AlCd2AuTe4 (I-42m), same cell size and shape as AgCd2AlTe4 by PBEsol -> elastic constant C33 58.54 GPa, elastic constant C44 22.45 GPa, Poisson's ratio (Hill average) 0.340, longitudinal speed of sound in a polycrystal 3.321 km/s, transverse speed of sound in a polycrystal 1.634 km/s, elastic Debye temperature 172.0 K